DFT results

r2SCAN (our DFT code, on a learned potential's structure) predicts that a Σ3(111) twin boundary in iridium with silicon replacing the host atom at the small-volume site in a 2-fold supercell has a specific resistance γ<sub>R</sub> of 0.9496 fΩ m².
r2SCAN (VASP, on a learned potential's structure, spin orbit: False) predicts that antimony diffusion via the Si¹⁺-O-Ge route with germanium substituted for Si⁴⁺ in model A of the Si(110)/SiO<sub>2</sub> interface (across path 34, Si-O-Si bond angle 164°) at a strain of +0.7% has an energy of formation relative to the atom in the silicon crystal of 2.54 eV and a reaction energy ΔE for the diffusion step of -0.635 eV.